## an O vacancy with added 2 F near the interface of amorphous Al2O3 on amorphous InGaZn4O7, 0.7 Å into the amorphous Al2O3 from interface 1
r2SCAN results
remark: one site in one model; includes a wider rearrangement of the stack; a lower structure may be missing; not checked against measurements
binding energy (positive if bound) relative to 2 free F atoms (Fermi level at the VBM of amorphous InGaZn4O7): 6.46 eV
binding energy (positive if bound) relative to 2 free F atoms (Fermi level at mid-gap of amorphous InGaZn4O7): 7.78 eV
binding energy (positive if bound) relative to 2 free F atoms (Fermi level at the CBM of amorphous InGaZn4O7): 9.10 eV

## an O vacancy with added 2 F near the interface of SiO2 on Si(001) (model 2), 0.2 Å into the amorphous SiO2 from interface 1
HSE06 results
remark: one site in one model; not checked against measurements
binding energy (positive if bound) relative to 2 free F atoms (charge 0 before and after): 10.23 eV
binding energy (positive if bound) relative to 2 free F atoms (Fermi level at the VBM of Si): 10.23 eV
binding energy (positive if bound) relative to 2 free F atoms (Fermi level at mid-gap of Si): 10.23 eV
binding energy (positive if bound) relative to 2 free F atoms (Fermi level at the CBM of Si): 10.23 eV

## V_O + 2 F near the a-Al$_{2}$O$_{3}$/a-SiO$_{2}$ interface, 1.2 Å from interface 1 on the amorphous Al$_{2}$O$_{3}$ side
HISS results
remark: one site in one model; includes a wider rearrangement of the stack; not checked against measurements
binding energy (positive if bound) relative to 2 free F atoms (charge 0 before and after): 13.43 eV
binding energy (positive if bound) relative to 2 free F atoms (Fermi level at the CBM of amorphous Al2O3): 13.43 eV

## O vacancy with added 2 F near the interface of HfO2/SiO2 on Si0.75Ge0.25(001) strained to Si, in amorphous SiO$_{2}$, 0.1 Å from interface 1, where SiO$_{2}$ meets the top (001) surface of Si$_{0.75}$Ge$_{0.25}$
HSE06 results
remark: one site in one model; not checked against measurements
binding energy (positive if bound) relative to 2 free F atoms (charge 0 before and after): 9.31 eV
binding energy (positive if bound) relative to 2 free F atoms (Fermi level at the VBM of Si0.75Ge0.25): 9.31 eV
binding energy (positive if bound) relative to 2 free F atoms (Fermi level at mid-gap of Si0.75Ge0.25): 9.31 eV
binding energy (positive if bound) relative to 2 free F atoms (Fermi level at the CBM of Si0.75Ge0.25): 9.31 eV